When CuRuTeO6 (C2/c) is calculated with r²SCAN (remark: may be too low, without LO-TO splitting), the highest phonon frequency ω_max is 653 cm-1. When CaZnAsF (#129) (calculated at 300 K) is calculated with r²SCAN, the 50% thermal conductivity accumulation frequency at 100 nm grain size is 84 cm-1 and the 90% thermal conductivity accumulation frequency at 100 nm grain size is 249 cm-1.